Within r2SCANh, CsK3Li4Ba2Ni2As4S4 in Pmmn, #59 is found to have a theoretical E_gap of 1.03 eV. MgNiZrTi3O10 in P-1, #2 was studied in DFT-HSE06, where its theoretical E_gap equals 3.96 eV. Within r2SCAN+rVV10, Ga3Se2S in Cmcm is found to have a theoretical E_gap of 1.69 eV. Within G0W0 with spin-orbit coupling, AgWS2I in P2/c is found to have a theoretical E_gap of 1.73 eV. BaCa(O2)2 in P-1 (no spin) was studied in PBE0, where its theoretical E_gap equals 5.72 eV. Within DD-RSH-CAM with spin-orbit coupling, tetrarooseveltite (bismuth arsenate) is found to have a theoretical E_gap of 4.70 eV. KSr15Ir8Ta8O48 in R3, #146 was studied in DFT-r2SCAN, where its theoretical E_gap equals 0.30 eV. V2Al3C in P63/mmc, #194 was studied in r2SCAN+rVV10, where its theoretical E_gap equals 0.00 eV.